Computed values

Formula	Space group	Case	Theory	Remark	Result
substitutional Cu on the Ru site in amorphous Ru₇₀Ta₃₀	-	arithmetic mean over sites	r²SCAN	a learned potential made the glass	Bader charge of Cu -0.24 e; Bader volume of Cu 11.8 Å³; magnetic moment of Cu 0.0 μB; distance from Cu to its nearest atom 2.50 Å
non-crystalline In–Ga–Zn oxide with [In]:[Ga]:[Zn] = 2:1:1	-	In atom (bonded to 5 O at 2.05 to 2.40 Å), defect-free, melt-quenched sample 7	r2SCAN with semicore states	such values missed their lab check, which had only other elements; a learned potential made the glass	quadrupole coupling C_Q of ¹¹⁵In -268 MHz
the reaction Mo(OH)Cl4* → MoCl4* + OH* on Si-terminated hexagonal MoSi2(10-11)	-	-	rev-vdW-DF2	the surface itself rearranges	Mo-O distance in the transition state (breaking bond) 2.92 Å; magnitude of the transition state's imaginary frequency (rigid slab) 199 cm-1; net Bader charge on the adsorbate in the transition state -1.91 e; zero-point correction to the forward barrier -0.05 eV
cobalt disilicide (CoSi₂)	No. 225	fluorite-type structure, in uniaxial strain normal to (111), lateral lattice held	r²SCAN	-	volume change (at 12% tensile strain) 12.0 %; volume change (at 15% tensile strain) 15.0 %; volume change (at 18% tensile strain) 18.0 %; volume change (at 21% tensile strain) 21.0 %; volume change (at 24% tensile strain) 24.0 %
CH₃CC* → CH₂CC* + H* on Ru(101̄5)	-	-	RPBE//rev-vdW-DF2	-	activation barrier from the adsorbed reactant 0.54 eV
loss of one Br ligand from Al(CH₃CH(CH₂)CH₃)Br₂* to form Al(CH₃CH(CH₂)CH₃)Br* and Br* on Al₃Ta(110) with Al termination	-	-	RPBE//rev-vdW-DF2	this method puts whole depositions too far uphill	reaction energy (each species adsorbed separately) 0.16 eV
the reaction Al(iPr-amd)I2* → Al(iPr-amd)I* + I* on Al-terminated θ-CuAl2(001)	-	iPr-amd: N,N'-diisopropylacetamidinate	rev-vdW-DF2	this method missed its lab check	activation barrier from the adsorbed reactant 0.11 eV; energy of the transition state relative to the gas-phase reactant -1.28 eV
the reaction SiFCH3* → SiCH3* + F* on Si-terminated NbSi2(10-12)	-	-	harmonic transition-state theory on r2SCAN+rVV10//rev-vdW-DF2	the same calculation in rev-vdW-DF2 missed its lab check on barriers; the surface itself rearranges	log10 of the forward rate constant in s⁻¹ (200 °C) 8.5; log10 of the forward rate constant in s⁻¹ (300 °C) 9.2; log10 of the forward rate constant in s⁻¹ (400 °C) 9.7; log10 of the backward rate constant in s⁻¹ (300 °C, per site at unit coverages) 5.1
loss of H⁻ from SnH₂(NH₂) on gas-phase electron attachment to leave neutral SnH(NH₂)	-	-	r2SCAN-D4//ωB97X-D3(BJ)	not checked against measurements	thermochemical threshold energy at 0 K 0.91 eV
ruthenium monoaluminide (RuAl)	No. 221	substrate-free layer, 1.9 nm thick, parallel to the (110) plane, slab of 9 atomic layers, ordered H adlayer (7.9 atoms/nm²) on the top surface, 300 K, transport along [001]	r²SCAN	not checked against measurements; a slightly lower magnetic state may exist; for the clean film: magnetic here, unlike the bulk, perhaps spuriously; for the clean film: functionals differ widely on its moments	ratio to the clean film's ballistic conductance (along the same crystal direction) 0.953
polar orthorhombic (Pca21) Hf₀.₅Zr₀.₅O₂ with Yb on 12.5% of the cation sites and compensating vacancies on 3.12% of the O sites	-	stress-free, Hf₁₄Zr₁₄Yb₄O₆₂ SQS supercell, one configuration	r²SCAN	-	mean static permittivity (at fixed strain) 24.6; static permittivity along the long axis a (at fixed strain) 20.5; static permittivity along b (at fixed strain) 24.6; static permittivity along the polar axis c (at fixed strain) 28.6
short-circuited TaN(111)/Al₀.₇₅Y₀.₂₅N(0001)/TaN(111) capacitor with a wurtzite film and N-terminated electrodes	-	8 cation layers thick, ordered alloy with minority cations in zigzag chains, rock-salt TaN strained to match the film, abrupt interfaces, single domain	TASK on r2SCAN+rVV10 geometries	not checked against measurements; the electrode is strained by up to 7.8%; an electrode reconstructed	out-of-plane electric field in the film (negative if it opposes the polarization) 2.1 MV/cm
calcium and silicon co-doped zinc blende GaN, 8.33 at.% Ca and 8.33 at.% Si on the cation sublattice	-	stress-free, Ga₄₀Ca₄Si₄N₄₈ SQS supercell, one configuration	PBEsol	the same calculation in HSE06 missed its lab check	calculated band gap (counting any defect levels) 1.35 eV
cluster of 5 W atoms on the bare MgO(100) surface	-	lowest-energy 2D structure, lying flat	r2SCAN+rVV10	the flat form isn't level	shortest W-W distance within the cluster 2.30 Å; shortest distance to a surface O atom 2.11 Å; net Bader charge on the cluster -0.37 e; net Hirshfeld spin moment on the cluster 1.8 μB; adhesion energy against the free cluster frozen in this shape (positive if bound) 5.23 eV
PtAl	P213	Pt vacancy	r²SCAN	this method missed its lab check on diffusion in compounds	migration barrier 2.40 eV; activation energy of diffusion, formation plus migration (stoichiometric crystal at 300 °C) 3.95 eV
wurtzite Al0.75Sc0.25N with Si on 8.33% of the cation sites and C on 8.33% of the anion sites	-	stress-free, one quasi-random Al32Sc12Si4C4N44 cell	LDA	the same calculation in r2SCAN+rVV10 missed its lab check	optical permittivity perpendicular to c 5.44; optical permittivity along c 5.72
OH-terminated amorphous Ta₂O₅ (4.7 OH nm⁻²)	-	reaction Mo(CO)6 → Mo(CO)5* + CO, 1.27 nm² supercell	ωB97M-V//r2SCAN+rVV10	not checked against measurements; one patch of a glass that a learned potential made; the slab has a lower form	reaction energy (from the separated reactants to the adsorbed products) -0.30 eV; reaction energy (from the separated reactants to the separated products) 0.01 eV; desorption energy of the gaseous product 0.31 eV
NbNiTe5	Cmcm	r2SCAN structure, axes a < b < c	r2SCAN + Boltzmann transport with a constant mean free path	not checked against measurements; without dispersion, so weakly bound layers or chains may lie too far apart	transverse orbital magnetoresistance Δρ/ρ (averaged over three axes, with field times mean free path at 100 T nm) 2.7 %; transverse orbital magnetoresistance Δρ/ρ (averaged over three axes, with field times mean free path at 1000 T nm) 68 %; longitudinal orbital magnetoresistance Δρ/ρ (averaged over three axes, with field times mean free path at 100 T nm) 0.86 %; longitudinal orbital magnetoresistance Δρ/ρ (averaged over three axes, with field times mean free path at 1000 T nm) 11 %
the reaction CH2NCH* → CH2NC* + H* on Si-terminated IrSi(011) (axes b < a < c)	-	-	rev-vdW-DF2	not checked against measurements	reaction energy (each species adsorbed separately) -0.06 eV
gas-phase ion-pair process e + B₂(OH)₄ → B(OH)₂⁺ + B(OH)₂⁻ + e	-	parent molecule: tetrahydroxydiboron	ωB97M-V//ωB97X-D3(BJ)	not checked against measurements	thermochemical threshold energy at 0 K 10.54 eV
CHCHCHC adsorbed on W(110)	-	-	optB88-vdW//rev-vdW-DF2	the same calculation in rev-vdW-DF2 missed its lab check	formation energy (against CH4(g) and H2(g)) 2.40 eV
non-crystalline In-Ga oxide of metal composition In:Ga = 2:1	-	In atom (bonded to 6 O at 2.14 to 2.21 Å), defect-free, melt-quenched sample 2	r²SCAN	such values missed their lab check, which had only other elements; a learned potential made the glass	quadrupole coupling C_Q of ¹¹⁵In -91 MHz; field-gradient asymmetry η 0.88
electron-induced dipolar dissociation of gaseous SnHCl₂ into H⁻ and SnCl₂⁺	-	-	PBE0-D3(BJ)//ωB97X-D3(BJ)	not checked against measurements	thermochemical threshold energy at 0 K 10.29 eV
Nb2B3	Cmcm	axes c < a < b	r²SCAN	-	lattice constant a 3.308 Å; lattice constant b 19.491 Å; lattice constant c 3.128 Å
cobalt monosilicide (CoSi)	No. 198	free-standing [110] nanowire (d = 0.42 nm), longitudinal transport at 300 K, one 8-atom Co₄Si₄ unit per period	r²SCAN	not checked against measurements; partly reconstructed from the ideal cut; magnetic here, unlike the bulk, perhaps spuriously; gapped, so only thermal carriers conduct and the value is very unsure	ballistic conductance 0.0024 G₀; ballistic conductance per cross-sectional area 0.0014 ×10¹⁵ S/m²; ratio to the bulk's ballistic conductance per area 0.0204; ratio to the bulk's conductivity (at the same constant relaxation time) 0.0231
polar orthorhombic (Pca21) Hf₀.₅Zr₀.₅O₂ with Ti on 6.25% of the cation sites	-	(111) growth plane, +2% biaxial strain, disorder represented by a single quasi-random Hf₁₅Zr₁₅Ti₂O₆₄ supercell	r2SCAN+rVV10	-	mean Bader charge of Ti 2.36 e; mean Bader charge of Hf 2.73 e; mean Bader charge of Zr 2.69 e; mean Bader charge of O -1.34 e
bare Si(100), with buckled dimers (p(2×2)) versus amorphous Si3N4 with 4.3 NH2 and 4.3 NH per nm²	-	initial uptake of methylsilane with no inhibitor, precursor at 10 Pa	transition-state theory on rev-vdW-DF2//r2SCAN+rVV10 (no better than guessing on published processes)	this method missed its lab check on sticking probabilities; first steps on ideal surfaces, not a film's selectivity; one patch of a glass that a learned potential made; the slab has a lower form; this approach missed its lab check on selectivity; uptake on bare Si may be too low	log10 of the uptake rate on bare Si over that on Si3N4 (400 °C) 10.4; log10 of the uptake rate on bare Si over that on Si3N4 (500 °C) 8.9
clean Si(001)-2×1	-	reaction NH3(g) → NH2* + H* (dissociative adsorption) at neighbouring atoms of two dimers in one row (bare Ge and bare Ge), 2.36 nm² cell	r2SCAN+rVV10	-	zero-point correction to the transition-state energy (relative to the separated reactants) -0.06 eV
calcium and molybdenum co-doped tetragonal-phase ZrO₂ (P42/nmc), at 3.12% and 3.12% of cation sites, respectively	-	stress-free, Zr₃₀CaMoO₆₄ SQS supercell, one configuration	LDA	not checked against measurements	shortest edge of the pseudocubic cell 5.038 Å; middle edge of the pseudocubic cell 5.051 Å; longest edge of the pseudocubic cell 5.103 Å
β-Si3N4(0001) with 6.0 NH2 and 6.0 NH per nm²	-	Al atom (bonded to 2 C and Cl, and to N of the surface) of intact adsorbed AlMe2Cl, coverage 0.67 per nm²	r2SCAN ΔSCF on r2SCAN+rVV10 geometries	not checked against measurements	core-level Al 2p3/2 binding-energy shift (relative to Al bonded to 2 C and Cl in gaseous AlMe2Cl) -3.42 eV; initial-state part of the Al 2p3/2 shift (relative to Al bonded to 2 C and Cl in gaseous AlMe2Cl) -2.22 eV; final-state (screening) part of the Al 2p3/2 shift (relative to Al bonded to 2 C and Cl in gaseous AlMe2Cl) -1.20 eV
elemental silicon (Si)	-	complex formed by F in an interstitial position and Au on a lattice site, charge +1, spin 1/2, about Cs symmetry, nucleus: Si with 4 Si at 2.35 to 2.36 Å, 3.69 Å from the atom with the most spin, mean of 2 alike	HSE06	the isotropic part lacks core polarization	principal ²⁹Si hyperfine value (smallest in size) -12.5 MHz; principal ²⁹Si hyperfine value (middle in size) -13.1 MHz; principal ²⁹Si hyperfine value (largest in size) -21.4 MHz
gas-phase dissociation AlCl2(dmp)⁺ → AlCl(dmp) + Cl⁺	-	dmp: 3-dimethylaminopropyl	ωB97M-V//ωB97X-D3(BJ)	not checked against measurements	dissociation energy at 0 K 10.15 eV